{"compound": "gaseous MoOCl2", "system": "name: dichlorooxomolybdenum", "method": "ωB97M-V//ωB97X-D3(BJ)", "remark": "not checked against measurements", "ionisation energy (vertical) [eV]": 9.66, "AIE [eV]": 9.34, "vertical electron affinity (VEA) [eV]": 2.08, "adiabatic EA [eV]": 2.21, "vertical electron detachment energy of the anion [eV]": 2.28}
{"compound": "gas-phase dissociative ionization e⁻ + TiCl3(OSiMe3) → TiCl3 + OSiMe3⁺ (rearranged) + 2 e⁻", "method": "ωB97M-V//ωB97X-D3(BJ)", "remark": "not checked against measurements", "0 K thermochemical threshold energy [eV]": 10.57}
{"compound": "ZrN(100)-supported Ir_6 cluster (bare support)", "system": "no chemical reaction with the support", "method": "GGA-PBEsol", "remark": "the same calculation in r2SCAN+rVV10 missed its lab check; the flat form isn't level", "energy of the heaped or upright form less the flat-lying form [eV]": -1.49}
{"compound": "amorphous TiO2 with 4.1 OH per nm²", "system": "reaction AcOH → OAc* + H* (by O-H scission; AcOH = acetic acid), 1.46 nm² cell", "method": "HSE06-D3(BJ)//r2SCAN+rVV10", "remark": "r2SCAN+rVV10 missed its lab check on barriers; one patch of a glass that a learned potential made", "activation barrier relative to the adsorbed state [eV]": 0.27, "ΔETS (vs. separated reactants) [eV]": -1.06}
{"compound": "an O vacancy with added H near the interface of amorphous Al2O3 on amorphous SiO2", "system": "1.2 Å into the amorphous Al2O3 from interface 1", "method": "HSE06 hybrid DFT", "remark": "one site in one model", "net spin magnetic moment in charge state +1 [μ_B]": 0.00, "length of the shortest bond formed by the H atom, with Al, charge state +1 [Å]": 1.687, "q_IAO(H), charge state +1 [e]": -0.28}
{"compound": "perovskite CaTiO₃ with 1 substitutional Mg_Ti and 1 V_O in 8 formula units", "system": "lowest-energy configuration found, zero stress, space group P1, pseudocubic axes with a ≤ b ≤ c", "method": "GGA-PBEsol", "remark": "not checked against measurements; the cell is polar, so this may be a frozen ferroelectric's response; includes local shifts around the defects", "P_ionic from formal oxidation states [μC/cm²]": 6.5}
{"compound": "gaseous SiH3Me", "method": "PBE0-D3(BJ)", "dipole moment [D]": 0.82, "HOMO eigenvalue [eV]": -9.23, "calculated E_LUMO − E_HOMO [eV]": 9.03, "ZPE [kJ mol⁻¹]": 159.6, "molar entropy under standard conditions of pressure, 298 K [J/(mol K)]": 255, "strongest infrared absorption peak, harmonic wavenumber [cm^-1]": 2213}
{"compound": "out-diffusion of hydrogen at the (111) face of rhodium", "system": "14.2 H/nm² adlayer (8 per cell), initial state: weakest-bound atom at its most stable site up to 2.15 Å deep, final state: at its most stable surface site, others adsorbed throughout", "method": "r2SCAN+rVV10 on rescaled rev-vdW-DF2 geometries", "remark": "not checked against measurements; the slab may have a lower magnetic state", "ZPE-uncorrected overall barrier [eV]": 0.14}
{"compound": "vacuum-separated HfO₂ (1̄01) slab containing 8 cation layers and constructed from the monoclinic structure (space group P21/c)", "system": "bare slab subjected to a biaxial strain of +3%", "method": "r2SCAN+rVV10", "remark": "not checked against measurements", "magnitude of the in-plane cation off-centering relative to the anions at the slab center [Å]": 0.043, "out-of-plane cation–anion polar displacement magnitude δ⊥ at the film center [Å]": 0.000}
{"compound": "SiI₃CH₃(a) → SiI₂CH₃(a) + I(a) on the Si-terminated (112) face of the tetragonal polymorph of MoSi₂", "method": "harmonic transition-state theory on rev-vdW-DF2", "remark": "this method missed its lab check on barriers", "200 °C forward rate constant, log10(k/s⁻¹)": 10.2, "300 °C forward rate constant, log10(k/s⁻¹)": 10.7, "400 °C forward rate constant, log10(k/s⁻¹)": 11.1, "log10(k_rev/s⁻¹) at 300 °C, per site at unit coverages": -2.3, "log10 of the fraction of gas-phase collisions with the surface that lead to reaction at 300 °C": -0.4}
{"compound": "SiMe3(NMe2) adsorbed on bare β-Ga2O3(010)", "system": "non-dissociative adsorption, θ = 0.73 nm⁻²", "method": "HSE06-D3//r2SCAN+rVV10", "remark": "not checked against measurements; the surface is metastable, as it has a lower form", "energy of adsorption, negative when adsorption is favorable [eV]": -2.04}
{"compound": "interfacial Zr in the Cu(111)/Si₃N₄(0001) coincidence interface (beta polymorph of Si₃N₄)", "system": "most stable solute position, Γ = 1/0.50 atoms/nm², 9:1 interface supercell, twisted by 0°, Si₃N₄ lattice strained -0.3% and -0.3%", "method": "r2SCAN meta-GGA", "remark": "an idealized interface, with no sites tried inside the Si3N4", "shortest Zr-N distance from the solute [Å]": 2.16, "shortest Zr-Cu distance from the solute [Å]": 2.61, "shortest Zr-Si distance from the solute [Å]": 2.81, "net atomic charge of the Zr solute (Bader) [e]": 1.86, "Hirshfeld-partitioned magnetic moment of solute Zr [μ_B]": 0.00, "zirconium solute atomic volume from Voronoi analysis [Å³]": 13.7}
{"compound": "formation of [Y(HO₂)₃(H₂O)₃] and 2 H₂O from [Y(HO₂)₂(H₂O)₅]⁺ and HO₂⁻ in aqueous solution", "system": "ligand, in any protonation state: peroxide", "method": "r2SCAN-D4/SMD//B3LYP-D4 with 12 explicit outer waters", "remark": "the same calculation in ωB97M-V/SMD missed its lab check; the method's mean absolute error on like measurements is 1.9 log units", "log10 of the association constant at 25 °C": 5.3}
{"compound": "bare Ru(0001)", "system": "ordered monolayer of the amine C6H7N (R-NH2 → RNH2*, R = phenyl), 3.17 molecules per nm², 1 per cell", "method": "rev-vdW-DF2", "remark": "this kind of calculation missed its lab check", "monolayer height, measured from the uncoated surface's highest atom to the molecules' highest atom with H omitted [Å]": 5.1}
{"compound": "gaseous Si(allyl)Cl3", "system": "name: (allyl)trichlorosilane", "method": "ωB97X-D3(BJ)", "net atomic charge of silicon in the Hirshfeld scheme [e]": 0.36, "sum of Hirshfeld atomic charges over the allyl ligand [e]": -0.06, "Hirshfeld partial charge on each chlorine atom [e]": -0.10}
{"compound": "HCHO adsorbed on Ni(111)", "method": "optB88-vdW//rev-vdW-DF2", "remark": "the same calculation in rev-vdW-DF2 missed its lab check", "Ead (negative = bound) [eV]": -1.02, "reaction energy to form it from the gases CH₄, H₂O and H₂ [eV]": 1.25}